Q: What does GGA-PBEsol give for MgZn₂O₃ in Cm?
A: The average volume per atom is 11.8 Å³/atom.

Task: estimate the GGA-PBEsol result for Hf₂ZrTiO₈ in Pm.
Answer: average volume per atom 11.1 Å³/atom

Task: estimate the r²SCAN result for FeBi₆Ti₄O₁₈ in Fmm2.
Answer: net spin moment 0.14 μB per atom

Task: estimate the LDA result for W₂TaReS₈ in P-6m2.
Answer: average volume per atom 17.3 Å³/atom

Task: estimate the r²SCAN result for GaAl₂N₃ in C222 (pressure: 7.5 GPa).
Answer: m_e* 0.38 m0

Q: What does MACE-MPA-0 (machine-learned potential) give for AlB₄N₄P in R3m (-0.75% isotropic strain within the (0001) plane)?
A: The E(ε) − E(0) is 1.344 meV/atom and the mean in-plane stress σ_∥ (positive = tensile) is -3.628 GPa.

Task: estimate the GGA-PBE result for zinc silicon nitride (ZnSiN₂) in P3m1 (+0.75% isotropic strain within the (0001) plane).
Answer: ε_⊥ (normal to the (0001) plane) -0.314 %

Q: What does GGA-PBEsol give for Cs2Pb2Cl3Br3 in P-4m2 (at 4 GPa)?
A: The average volume per atom is 33.4 Å³/atom.